Computed values

With DFT (LDA), we obtain for IrY₂Si [Amm2] a formation energy from the elements of -0.9 eV/atom.

Calculations on MgWO4 [I41/a] with LDA+U yield a conduction-band effective mass of 1.18 m0.

Calculations on Ru₂CaSb₂ [I4/mmm] (on the lattice of LaRu2Sb2) with PET-OMat-S (machine-learned potential) (remark: without LO-TO splitting) yield an ω_max(Γ) of 242 1/cm.

Calculations on MoNbTaP₃ [R3] with RPA@r²SCAN yield a formation energy from the elements of -0.9 eV/atom.

With DFT-r2SCAN, we obtain for Cd₃MgS₂Te₂ [Fmm2] a lowest ω_opt(Γ) (< 0 if imaginary) of 47.09 1/cm, an average high-frequency dielectric constant of 5.955 and an orientationally averaged refractive index in the long-wavelength limit of 2.440.

Calculations on LaBr₂Cl [Cmcm] with DFT-r2SCAN yield a mean atomic volume of 31 Å³ per atom.

With DFT-PBEsol, we obtain for AlSc₃Mg₂O₈ [R-3m] an elastic constant C33 of 286.6 GPa, an elastic constant C44 of 69.90 GPa, a Voigt-Reuss-Hill Poisson ratio ν_VRH of 0.287, a polycrystalline longitudinal elastic wave velocity vl of 8.604 km s⁻¹, a speed of sound (shear waves, polycrystal) of 4.699 km s⁻¹ and a θD from the mean sound velocity of 695.9 K.

Calculations on HgS [Fm-3m] (on the lattice of PbS) with r²SCAN-L yield an electronic DOS in a window of about ±0.2 eV centered on the Fermi energy of 0.655 states/eV per atom and a Fermi-surface average of vF of 3.716 10⁵ m/s.

Calculations on Rh₂Ta [Cmmm] with DFT (LDA) yield a formation energy from the elements of -0.6 eV/atom.

Calculations on GaInSSe [P3m1] with PET-OMAD-S+D3(BJ) (machine-learned potential) yield a mean atomic volume of 23 Å³ per atom.

With DFT-r2SCAN, we obtain for Ag₃Cu₃O₂ [P1] an average distance d_avg from Cu to the 2 nearest atoms of 2.031 Å.

With DFT-HSE06, we obtain for CdNaCsO₂ [C2/m] a calculated band gap of 2.5 eV.